Calculated properties

Formula  System  Functional  Remark  Log10 of the Eyring rate per bond in s⁻¹ (80 °C, 1 mol/L of etchant)
aqueous-phase Si–H scission of Si(OH)<sub>3</sub>-H by the NH<sub>2</sub>O⁻ ion  3 further explicit waters, etchant at 1 mol/L, associative path  DLPNO-CCSD(T)/CBS//B3LYP-D4 plus ωB97M-V/SMD solvation  this method missed its lab check; the change with temperature is unreliable  1.8